Calculated properties

| formula | space group | case | functional | remark | effective mass of electrons [m₀] |
|---|---|---|---|---|---|
| S | P3221 | +3% biaxial strain in the (11-20) plane | r2SCAN | doubtful | 0.74 |